{"formula": "low-density amorphous structure of InGaZnO4 at 5.24 grams per cubic centimetre", "case": "O atom (bonded to 2 In and 2 Zn at 1.99 to 2.16 Å), defect-free, quenched sample 2", "xc": "r²SCAN", "remark": "such values missed their lab check; a learned potential made the glass", "quadrupole coupling C_Q of ¹⁷O [MHz]": -2.63, "field-gradient asymmetry η": 0.50}